DFT results

GB diffusion of Fe in the Σ5 (310)[001] symmetric tilt GB of fcc Cu by PBEsol (remark: the same calculation in r2SCAN missed its lab check) -> migration barrier of the pair of substitutional Fe and a vacancy on Cu sites (along [001]) 0.66 eV, migration barrier of the pair of substitutional Fe and a vacancy on Cu sites (along [1-30]) 0.86 eV, migration barrier of the Fe interstitial or interstitialcy (along [001]) 0.52 eV, migration barrier of the Fe interstitial or interstitialcy (along [1-30]) 0.89 eV